Simulation summary

* reaction of aqueous [LaF(H2O)8]2+ with F- to form [LaF2(H2O)6]+ and 2 H2O: r2SCAN-D4/SMD//B3LYP-D4 with 12 explicit outer waters (remark: the same calculation in ωB97M-V/SMD missed its lab check; the method's mean absolute error on like measurements is 1.9 log units) log10 of the complex formation constant at 25 °C 0.7
* reaction [Zn(H2O)6]²⁺ + C2H6O7P2²⁻ ⇌ [Zn(C2H6O7P2)(H2O)4] + 2 H2O in aqueous solution, ligand, in any protonation state: 1-hydroxyethane-1,1-diphosphonate: r2SCAN-D4/SMD//B3LYP-D4 with no outer waters (remark: the same calculation in ωB97M-V/SMD missed its lab check; the method's mean absolute error on like measurements is 8.8 log units) log10 of the complex formation constant at 25 °C 12.4
* reaction of [Zn(H2O)6]²⁺ with C6H5O3⁻ in water to give [Zn(C6H5O3)(H2O)4]⁺ and 2 H2O, ligand, in any protonation state: maltolate: ωB97M-V/C-PCM//B3LYP-D4 with no outer waters (remark: the same calculation in ωB97M-V/SMD missed its lab check) log10 of the complex formation constant at 25 °C 19.8
* ligand substitution [Sc(HO2)2(H2O)4]⁺ + HO2⁻ → [Sc(HO2)3(H2O)3] + H2O in aqueous solution, ligand, in any protonation state: peroxide: PBE0-D3(BJ)/SMD//B3LYP-D4 with no outer waters (remark: the same calculation in ωB97M-V/SMD missed its lab check; the method's mean absolute error on like measurements is 8.8 log units) log10 of the complex formation constant at 25 °C 10.6
* the aqueous equilibrium [Ru(H2O)6]³⁺ + C6H4N3⁻ ⇌ [Ru(C6H5N3)(OH)(H2O)4]²⁺ + H2O, ligand, in any protonation state: benzotriazole: LC-ωPBE-D3(BJ)/SMD//B3LYP-D4 with no outer waters (remark: the same calculation in ωB97M-V/SMD missed its lab check; the method's mean absolute error on like measurements is 8.8 log units) log10 of the complex formation constant at 25 °C 27.5
* aqueous complexation of [In(C2O4)(H2O)4]⁺ by C2O4²⁻ yielding [In(C2O4)2(H2O)2]⁻ + 2 H2O, ligand, in any protonation state: oxalate: DLPNO-CCSD(T)/CBS//B3LYP-D4 plus ωB97M-V/SMD solvation with no outer waters (remark: the same calculation in ωB97M-V/SMD missed its lab check; the method's mean absolute error on like measurements is 9.5 log units) log10 of the complex formation constant at 25 °C 18.9
* complexation reaction [AuI(H2O)] + I⁻ ⇌ [AuI2]⁻ + H2O in aqueous solution: PBE0-D3(BJ)/SMD//B3LYP-D4 with 12 explicit outer waters (remark: the same calculation in ωB97M-V/SMD missed its lab check; the method's mean absolute error on like measurements is 2.2 log units) log10 of the complex formation constant at 25 °C 11.0
* aqueous-phase conversion of [In(H2O)6]³⁺ to [In(C3H5O3)(H2O)4]²⁺ by uptake of C3H5O3⁻ and loss of 2 H2O, ligand, in any protonation state: L-lactate: PBE0-D3(BJ)/SMD//B3LYP-D4 with no outer waters (remark: the same calculation in ωB97M-V/SMD missed its lab check; the method's mean absolute error on like measurements is 8.8 log units) log10 of the complex formation constant at 25 °C 9.8
* reaction [Au(H2O)4]³⁺ + C3H3N2⁻ ⇌ [Au(C3H4N2)(OH)(H2O)2]²⁺ + H2O in aqueous solution, ligand, in any protonation state: pyrazole: PBE0-D3(BJ)/SMD//B3LYP-D4 with 12 explicit outer waters (remark: the same calculation in ωB97M-V/SMD missed its lab check; the method's mean absolute error on like measurements is 2.2 log units) log10 of the complex formation constant at 25 °C 25.5
* [Ga(H2O)6]³⁺(aq) + C4H2O4²⁻(aq) ⇌ [Ga(C4H2O4)(H2O)4]⁺(aq) + 2 H2O, ligand, in any protonation state: maleate: PBE0-D3(BJ)/SMD//B3LYP-D4 with no outer waters (remark: the same calculation in ωB97M-V/SMD missed its lab check; the method's mean absolute error on like measurements is 8.8 log units) log10 of the complex formation constant at 25 °C 21.7
* the aqueous equilibrium [PbF3]⁻ + F⁻ ⇌ [PbF4]²⁻: r2SCAN-D4/SMD//B3LYP-D4 with no outer waters (remark: the same calculation in ωB97M-V/SMD missed its lab check; the method's mean absolute error on like measurements is 8.8 log units) log10 of the complex formation constant at 25 °C 1.9
* reaction [Fe(H2O)6]³⁺ + CN⁻ ⇌ [Fe(CN)(H2O)5]²⁺ + H2O in aqueous solution, ligand, in any protonation state: cyanide: ωB97M-V/SMD//B3LYP-D4 with 12 explicit outer waters (remark: this method missed its lab check; the method's mean absolute error on like measurements is 1.8 log units; a structure keeps a stray imaginary mode) log10 of the complex formation constant at 25 °C 6.9, ΔrG⦵(25 °C) -39.4 kJ/mol
* aqueous equilibrium [FeCl3(H2O)3]⁻ + Cl⁻ ⇌ [FeCl4]²⁻ + 3 H2O: r2SCAN-D4/SMD//B3LYP-D4 with 12 explicit outer waters (remark: the same calculation in ωB97M-V/SMD missed its lab check; the method's mean absolute error on like measurements is 1.9 log units) log10 of the complex formation constant at 25 °C -5.3
* conversion of aqueous [Zn(H2O)6]²⁺ to [Zn(C2H2N3)(H2O)5]⁺ by uptake of C2H2N3⁻ and loss of H2O, ligand, in any protonation state: 1,2,4-triazole: ωB97M-V/SMD//B3LYP-D4 with no outer waters (remark: this method missed its lab check; the method's mean absolute error on like measurements is 8.1 log units) log10 of the complex formation constant at 25 °C 8.5, ΔrG⦵(25 °C) -48.4 kJ/mol
* complexation reaction [HfCl4(H2O)2] + Cl⁻ ⇌ [HfCl5(H2O)]⁻ + H2O in aqueous solution: ωB97M-V/SMD//B3LYP-D4 with no outer waters (remark: this method missed its lab check; the method's mean absolute error on like measurements is 8.1 log units) log10 of the complex formation constant at 25 °C 7.1, ΔrG⦵(25 °C) -40.7 kJ/mol
* reaction of [CoCl(H2O)5]⁺ with Cl⁻ in water to give dissolved [CoCl2(H2O)4] and H2O: ωB97M-V/C-PCM//B3LYP-D4 with no outer waters (remark: the same calculation in ωB97M-V/SMD missed its lab check) log10 of the complex formation constant at 25 °C 5.4